First-principles data

We ran PBEsol (partly with r2SCAN force constants) + T-matrix and Boltzmann transport on Si substituting for Al in AlAs (q = +1, n_def = 1 × 10²⁰ cm⁻³, no scattering by free carriers) (remark: the same calculation in r2SCAN missed its lab check on dopants that give free carriers; the defect's scattering is probably a little low) and found that its κph at T = 200 K is 89.6 W/(m·K), its κph at T = 400 K is 41.4 W/(m·K) and its κph at T = 600 K is 25.7 W/(m·K).
When a Si interstitial defect in c-BN (neutral defects at 1e20 cm⁻³) is calculated with HSE06 (partly with r2SCAN force constants) + T-matrix and Boltzmann transport (remark: the same calculation in r2SCAN missed its lab check; from a small supercell, whose images affect the defect strongly), the κph at T = 200 K is 350 W/(m·K), the κph at T = 400 K is 225 W/(m·K) and the κph at T = 600 K is 204 W/(m·K).